DFT results

Formula; Symmetry; Functional; Field gradient Vzz (Mg) [×10²¹ V/m²]; Field gradient's asymmetry (Mg); Quadrupole coupling size (Mg) [MHz]; Highest NQR line (Mg) [MHz]; Field gradient Vzz (In) [×10²¹ V/m²]; Field gradient's asymmetry (In)
Y3MgIn2; Cmmm; r2SCAN; -0.76; 0.07; 3.64; 1.09; 2.76; 0.27